DFT (r2SCAN) run on amorphous InGaZnO_x (In/Ga/Zn molar ratio 2/3/1), O atom (bonded to 2 In and 1 Ga; 2.46 Å from the defect) at interstitial H (charge +1; as a hydroxyl; nearest metals In at 2.5 Å, In at 2.6 Å, In at 2.8 Å, In at 2.9 Å and Ga at 3.1 Å) (remark: not checked against measurements; a learned potential made the glass; without the cell's charged background, about 0.2 eV higher per unit of positive charge; with the core hole its sign may differ) finished: O 1s binding energy shift in the initial-state approximation, relative to the O mean in the pristine film = 0.10 eV, ΔE_B(O 1s, initial state) with respect to the same site in the defect-free cell = 0.13 eV
DFT (r2SCAN) run on hexagonal VN [P-6m2], K_V center (remark: not checked against measurements; a structure wasn't relaxed in its final electronic state) finished: K impurity formation energy, referenced to bulk K and bulk V = 9.92 eV
hybrid DFT (HSE06) run on monoclinic ZrO2, nearest-neighbor Ta_Zr–Al_Zr pair, +1 charge state, S = 1/2, symmetry close to C1 (remark: a lower, rearranged state exists) finished: summed spin population Σρ(Al) = -0.01 electrons, summed spin population Σρ(O) = 1.03 electrons, summed spin population Σρ(Ta) = 0.00 electrons, summed spin population Σρ(Zr) = -0.03 electrons
DFT (r2SCAN) run on silver interstitial close to the amorphous HfO2/amorphous InGaZn4O7 interface, 3.7 Å past interface 2 into the amorphous InGaZn4O7, for q = +5 bound to 4 O, for q = +1 bound to 3 O + 3 Zn (remark: one site in one model; includes a wider rearrangement of the stack; involves a charge at which the stack's own anions bond to each other; the defect moves or rebonds away from this site; its depth differs with its charge) finished: disproportionation energy U_eff for 2 D^q → D^(q+1) + D^(q−1), q = +3 = 0.03 eV, disproportionation energy U_eff for 2 D^q → D^(q+1) + D^(q−1), q = +2 = -0.17 eV
r2SCAN molecular dynamics run on clean TiN(100) surface, one impact of a neutral 50 eV Ar atom, impinging along the normal 0.1 Å from the top atom (N), path 0.10 Å from N at the top and 0.10 Å from Ti sunk 2.2 Å below the top, 0 K substrate (remark: not checked against measurements; one trajectory, not a mean) finished: number of substrate bonds left broken = 0.00
RPBE//rev-vdW-DF2 run on reaction CoCp(CO)2* → CoCp(CO)* + CO* on Si-terminated CoSi2(111) precovered with 2.7 N(CH3)2 per nm², supercell area of 1.49 nm² finished: E_TS − E(gas-phase reactant) = 1.03 eV, change in transition-state energy from the clean surface, with both energies relative to the gas = -0.07 eV
hybrid DFT (HSE06) run on GaN, nearest-neighbor S_N–Li_Ga pair, charge 0, spin 1/2, about Cs symmetry, nucleus: N with 4 Ga at 1.94 to 1.96 Å, 3.0 Å from the atom with the most spin, mean of 2 alike finished: principal component of A(¹⁴N) with the smallest absolute value = 1.20 MHz, ¹⁴N principal hyperfine coupling constant (middle by magnitude) = 1.21 MHz, A(¹⁴N) principal value (largest in magnitude) = 8.32 MHz, core spin-polarisation contribution to the ¹⁴N Fermi contact term = -2.28 MHz
RPBE on rescaled r2SCAN geometries run on trigonal W2C [P-31m], Cl at a vacancy trap on the C sublattice, symmetry-distinct C site of lowest energy, 6 Cl–W and 7 Cl–C contacts, vacancy creation included, Cl via conversion of HCl to H2, elemental C reservoir (remark: not checked against measurements) finished: solution energy E_sol excluding zero-point energy = 5.91 eV, solution energy with zero-point vibrational energy (ZPVE) evaluated at the r2SCAN level = 5.92 eV
PBEsol ΔSCF on r2SCAN+rVV10 geometries run on AlN(0001) with 3/4 ML of F (1 ML = one per top-layer Al atom), C atom (bonded to 3 H and C) of intact adsorbed acetic acid, surface concentration Γ = 1.00 nm⁻² (remark: its lab check passed, but had no case like this; the slab has an unscreened polarization field; the slab's own field lowers the top's lines by roughly 0.55 eV against the substrate's; a bond of the surface opens) finished: C 1s BE (vs. E_vac of the adsorbate-free surface, one-point calibration to experiment) = 292.05 eV
DFT (r2SCAN) run on HfZrO4 [Pc], Ta_Hf center, spin-polarized, total moment 1 μB at charge state 0 and 2 μB at charge state -1 (remark: from an extrapolated curve; such barriers missed their lab check, and real ones can be far lower) finished: height of the crossing point above the initial-state minimum in the configuration coordinate diagram, electron capture at q = 0 = 0.05 eV, nonradiative electron capture barrier in the Marcus approximation, charge state 0 before capture = 0.06 eV
HSE06 on r2SCAN geometries run on amorphous In2O3, O atom (bonded to 5 In; 2.35 Å from the defect) at an O vacancy holding one H (charge +1; as H on metal; the missing O was bonded to 3 In; nearest metals In at 2.1 Å, In at 2.2 Å, In at 2.3 Å, In at 3.1 Å and In at 3.2 Å) (remark: such values missed their lab check; a learned potential made the glass) finished: NQCC C_Q for ¹⁷O = -3.29 MHz
ωB97X-D3(BJ) run on transition state of the gas-phase protolysis Si(CH3)3(N(CH3)2) + PH3 → CH3N(CH3)Si(CH3)2PH2 + CH4, reaction path with 2S+1 = 1 finished: Si-C distance (breaking bond) = 2.22 Å, Si-C Mayer bond order (breaking bond) = 0.52, H-P distance (breaking bond) = 1.94 Å, H-P Mayer bond order (breaking bond) = 0.35, length of the developing silicon–phosphorus bond = 2.78 Å, BO_Mayer(Si–P) of the forming bond = 0.41
BEEF-vdW on rescaled rev-vdW-DF2 geometries run on atomic H on the Si-terminated hexagonal MoSi2(10-11) surface, H coverage 1.4 atoms/nm², lowest-energy site (remark: the same calculation in rev-vdW-DF2 missed its lab check on pure metals) finished: adsorption energy of H relative to ½ H2(g) (negative = exothermic) = -0.33 eV
DD-PBE0 on HSE06 geometries run on β-Si3N4 [P63/m], Sc_Si center, charge 0, spin 1/2, about Cs symmetry, nucleus: Sc with 4 N at 1.97 to 2.06 Å, part of the defect, 2.06 Å from the atom with the most spin (remark: not checked against measurements) finished: ⁴⁵Sc quadrupolar coupling constant C_Q = 16.1 MHz
r2SCAN molecular dynamics run on rearranged form of amorphous InGaZnO4 with OH, then modified (added HCl: 0.9 per nm²), recoil ejection of InCl from the surface, kick along the outward normal to the group InCl as a whole, which has 5 In-O bonds to the surface and whose In lies 1.94 Å below the highest atom, 1.16 nm² cell at 0 K, one trajectory after a recoil of 10.08 eV, the departing fragment being the kicked atoms with any ligands that hung on them, less any that have broken away (remark: may be off, as the trajectory didn't conserve energy well; a learned potential made the glass) finished: rise of the departing fragment at a time of 176.8 fs = 3.50 Å, rise of the departing fragment at a time of 233.8 fs = 4.01 Å, rise of the departing fragment at a time of 285.92 fs = 4.50 Å, rise of the departing fragment at a time of 342.76 fs = 5.00 Å
HSE06 on r2SCAN geometries run on amorphous Ga-Zn oxide (Ga:Zn = 2:1), O atom (bonded to 2 Ga and 1 Zn; 2.87 Å from the defect) at an O vacancy (charge +2; the missing O was bonded to 2 Ga and 1 Zn; nearest metals Zn at 2.4 Å, Ga at 2.5 Å, Ga at 2.8 Å, Ga at 2.9 Å and Zn at 3.3 Å) (remark: such values missed their lab check; a learned potential made the glass) finished: NQCC C_Q for ¹⁷O = 5.98 MHz